Within DFT (r2SCAN), SrCuSn2Ge in I4mm is found to have a formation energy from the elements of -0.3 eV/atom. Within DFT (LDA), Ni2Ag2In5Bi in P3m1 is found to have a formation energy from the elements of 0.0 eV/atom. C2H10N2Te5 in P21212 was studied in r2SCAN+D3(BJ), where its formation energy from the elements equals 0.1 eV/atom. FeCo2Al3 in I4/mmm (I4/mmm order with 56% unlike pairs) was studied in DFT (r2SCAN), where its formation energy from the elements equals -0.4 eV/atom.